Calculated properties

According to HISS, Pb3HgSn2Te6 [Amm2] has a volume of 32.8 A^3/atom.